DFT results

PBE+D3(BJ) run on CdSnGe2Te2 in R3m, rhombohedral, freestanding sheet, 1 layer finished: density of states within about 0.2 eV of the Fermi level = 0.468 states/eV per atom
DFT-LDA run on Sb4SSe3Te2 in Cm, sheet, 1 layer finished: hole mass (harmonic mean over directions) = 0.526 m_e
HSE run on TiO2 in Fd-3m, Yb substituting for Ti, 25% Yb finished: theoretical gap between filled and empty levels = 0.000 eV, net spin moment of the cell = 2 μB, largest spin moment on one atom = 0.997 μB
rSCAN run on ZnIn2S4, freestanding sheet (remark: doubtful) finished: electron affinity = 6.60 eV
SevenNet-0 (machine-learned potential) run on InAlMgO4 in R3m, rhombohedral finished: volume = 11.5 Å³ per atom
GGA-PBEsol run on CsCl-type KCl (110) surface, 7.9 Å film finished: surface energy = 0.21 J/m²; vs measured: KCl (Fm-3m): surface energy = 0.11 J/m² (298 K)
GGA-PBE run on GeSi5 in C2/m, monoclinic finished: mean distance from Ge to its 4 nearest neighbours = 2.429 Å
GGA-PBEsol run on rock-salt PbSe in Fm-3m, (110) surface, 19.8 Å film (remark: doubtful: it includes the strain energy of another functional's geometry) finished: surface energy = 0.50 J/m²